HSE predicts that W2MoTe6 in P3m1 has a calculated E_g^dir of 1.26 eV, a calculated SOC-corrected band gap of 0.92 eV and a calculated smallest same-k valence-to-conduction gap with SOC of 0.92 eV.
r²SCAN gives Li2AgF6 in P42/mnm a number of 4d electrons per silver atom in filled states of 8.6, an Ag 4d-band center vs. VBM (occupied states) of -4.89 eV, a number of 2p electrons per fluorine atom in filled states of 5.6 and a F 2p-band center vs. VBM (occupied states) of -2.55 eV.
r²SCAN gives Sc2IrGa2 in P4/mbm a wavelength of the dip in reflectivity of 600 nm and a dip reflectivity R_dip of 45 %.
r²SCAN gives tetragonal CaIrSn5 in P4/mmm (remark: metallic, and in good metals electrons carry most of the heat) a B/G ratio of 2.83, a longitudinal sound velocity of 3.58 km s⁻¹, a v_t of 1.76 km s⁻¹, a Debye-averaged speed of sound of 1.97 km s⁻¹, a characteristic Debye temperature Θ of 203 K and a minimum phonon thermal conductivity of 0.47 W/(m K).
r²SCAN gives orthorhombic Mg3CuAu2 in Cmmm an interband imaginary permittivity ε″ at 0.5 eV of 55, an interband imaginary permittivity ε″ at 0.75 eV of 27, an interband imaginary permittivity ε″ at 1 eV of 25, an interband imaginary permittivity ε″ at 1.25 eV of 29, an interband imaginary permittivity ε″ at 1.5 eV of 27 and an interband imaginary permittivity ε″ at 2 eV of 13.
r2SCAN with spin–orbit coupling gives cubic NbMoMn4 in F-43m a MAE/V of 1.65 MJ/m³ and a magnetocrystalline anisotropy (MCA) of 0.22 meV per magnetic atom.
r2SCAN+U+rVV10 predicts that Fe2SbI8 in Cm has a magnetic moment per atom of 0.00 Bohr magnetons per atom.
r²SCAN predicts that tetragonal Ag2InBS4 in I-4 has an indium electric field gradient (V_zz) of -2.10 ×10²¹ V/m², a (V_xx − V_yy)/V_zz at the In site of 0.00, a magnitude of the In quadrupole coupling constant of 39.3 MHz, a highest In NQR frequency of 6.54 MHz, a boron electric field gradient (V_zz) of 0.016 ×10²¹ V/m² and a (V_xx − V_yy)/V_zz at the B site of 0.00.
r²SCAN gives orthorhombic ZrAuSb2 in Amm2 a number of 4d electrons per zirconium atom in filled states of 3.2, a centroid of the occupied Zr 4d PDOS (E_F = 0) of -2.42 eV, a number of 5d electrons per gold atom in filled states of 9.6, a centroid of the occupied Au 5d PDOS (E_F = 0) of -5.12 eV, a number of 5s electrons per antimony atom in filled states of 1.7 and a centroid of the occupied Sb 5s PDOS (E_F = 0) of -9.53 eV.
r²SCAN predicts that tetragonal Sc2CoPt in P4/mmm has an unsigned on-site spin magnetic moment (Sc, w/ SOC) of 0.18 μ_B, an unsigned on-site spin magnetic moment (Co, w/ SOC) of 1.50 μ_B and a net spin moment μ_S from a spin-orbit calculation of 0.75 μB per formula unit.
r²SCAN gives hexagonal NbRuGa in P63/mmc an average QTAIM charge of Nb of 0.99 e, an average QTAIM charge of Ru of -0.92 e and an average QTAIM charge of Ga of -0.07 e.
r²SCAN gives WPt6Ag in P4/mmm an unscreened Drude plasma frequency ħω_p of 3.51 eV, a minimum Drude plasma frequency over polarization directions of 2.98 eV, a plasmonic quality factor −ε_1/ε_2 at 633 nm of 0.10, a solar absorptance α_s (opaque) of 33 %, a luminous transmittance of a 10 nm thick film of 9 % and a spectral width of the hyperbolic regime of 0.00 eV.
r²SCAN gives rhombohedral Sr4Ag2Ga in R-3m a Drude plasma frequency of 2.66 eV, an rms electron group velocity at E_F of 3.89 ×10⁵ m/s, a resistivity–mean free path product (ρλ) of 29.9 ×10⁻¹⁶ Ω m², a smallest principal plasma frequency of 2.63 eV, an ω_p,max of 2.67 eV and a figure of merit ρλ along the optimal transport axis of 28.8 ×10⁻¹⁶ Ω m².
r²SCAN gives tetragonal Ru5ZnSi4 in P4/mmm an interband imaginary permittivity ε″ at 0.5 eV of 34, an interband imaginary permittivity ε″ at 0.75 eV of 17, an interband imaginary permittivity ε″ at 1 eV of 30, an interband imaginary permittivity ε″ at 1.25 eV of 15, an interband imaginary permittivity ε″ at 1.5 eV of 12 and an interband imaginary permittivity ε″ at 2 eV of 9.2.
r²SCAN gives hexagonal PrRe2 in P63/mmc an unscreened Drude plasma frequency ħω_p of 3.62 eV, a lowest plasmon energy ħω_pl of 15.38 eV, a plasmonic quality factor −ε_1/ε_2 at 633 nm of 0.16, a solar absorptance α_s (opaque) of 34 %, a luminous transmittance of a 10 nm thick film of 15 % and a spectral width of the hyperbolic regime of 0.00 eV.
r2SCAN+rVV10 shifted to the HSE06 gap gives K2NdErTe4 in P2/m a RI (long-wavelength limit) of 2.51, an ε_∞ of 6.31, a refractive index at 589 nm of 2.84, a long-wavelength birefringence of 0.186, an optical birefringence at 589 nm of 0.348 and a direct-transition absorption onset at α = 1 × 10⁴ cm⁻¹ of 2.64 eV.
r²SCAN predicts that orthorhombic MoPd2Pt3 in Cmmm has a Drude plasma frequency of 4.25 eV, an rms electron group velocity at E_F of 3.74 ×10⁵ m/s, a resistivity–mean free path product (ρλ) of 11.3 ×10⁻¹⁶ Ω m², a smallest principal plasma frequency of 3.42 eV, an ω_p,max of 4.62 eV and a figure of merit ρλ along the optimal transport axis of 9.79 ×10⁻¹⁶ Ω m².
r²SCAN gives rhombohedral FeNiSi4 in R-3m a cell volume per atom of 12.7 Å3/atom.
HSE predicts that rhombohedral K3Na3NiF8 in R-3m has a maximum absolute local magnetic moment on Ni (atomic-sphere integration) of 1.76 μ_B.
r²SCAN predicts that cubic Mn23B6 in Fm-3m has an average QTAIM charge of Mn of 0.30 e and an average QTAIM charge of B of -1.16 e.
r2SCAN+rVV10 predicts that tetragonal Fr2KTaTe4 in I-42m has an electron DOS effective mass of 0.92 mₑ, an effective conduction band density of states (300 K) of 2.2e+19 cm⁻³, an energy separation to the next conduction band of 0.03 eV, a valence-band hole effective mass of 1.2 mₑ, a density of states effective mass of holes of 2.0 mₑ and a 300 K effective density of valence-band states N_V of 6.8e+19 cm⁻³.
r²SCAN predicts that rhombohedral YPt4CuGa2 in R-3m has a formation energy of -0.76 eV/atom.
r²SCAN predicts that hexagonal Sc3RuIn3Sn2 in P-62m has a CIELAB lightness L* of 77, a CIELAB a* (+ red, − green) of -2, a b* coordinate in CIELAB colour space of -3 and a C*_ab of 3.
r2SCAN+U predicts that trigonal K3Ag2CrF9 in P-3m1 has a ρλ along the worst axis of 270 ×10⁻¹⁶ Ω m² and a transport spin polarization P_t of -100 %.
r²SCAN predicts that orthorhombic Ti2Mo4Si5 in Ibam has an interband imaginary permittivity ε″ at 0.5 eV of 61, an interband imaginary permittivity ε″ at 0.75 eV of 51, an interband imaginary permittivity ε″ at 1 eV of 33, an interband imaginary permittivity ε″ at 1.25 eV of 28, an interband imaginary permittivity ε″ at 1.5 eV of 24 and an interband imaginary permittivity ε″ at 2 eV of 22.
r²SCAN gives tetragonal Mg2ZnAl9 in P4/mmm a single-crystal elastic constant C11 of 118 GPa, a single-crystal elastic constant C12 of 63.2 GPa, a single-crystal elastic constant C13 of 56.9 GPa, a single-crystal elastic constant C33 of 122 GPa, a single-crystal elastic constant C44 of 41.2 GPa and a single-crystal elastic constant C66 of 44.8 GPa.
r²SCAN predicts that hexagonal Mg14CuSb in P-6m2 has a R(450 nm) of 84 %, a R(550 nm) of 84 %, a R(633 nm) of 84 % and a R(650 nm) of 83 %.
r2SCAN+rVV10 predicts that AgCuZrTe3 in C2/m has an average QTAIM charge of Ag of 0.09 e, an average QTAIM charge of Cu of 0.09 e, an average QTAIM charge of Zr of 1.73 e and an average QTAIM charge of Te of -0.64 e.
r2SCAN+rVV10 gives Cu2HgGeTe3S in Cm an absorption cross section per unit volume of a small sphere in water from 400 to 700 nm of 9.4 μm²/μm³ and an absorption cross section per unit volume of a small sphere in water from 700 to 1350 nm of 3.9 μm²/μm³.
r²SCAN predicts that tetragonal LaFeNiP2 in I-4m2 has a magnetic moment per atom of 0.00 Bohr magnetons per atom.
HSE gives tetragonal LiAcOI2 in P4/nmm a calculated E_g of 4.22 eV.
r²SCAN gives orthorhombic AgCuS2 in Pmmm a wavelength of the dip in reflectivity of 480 nm and a dip reflectivity R_dip of 21 %.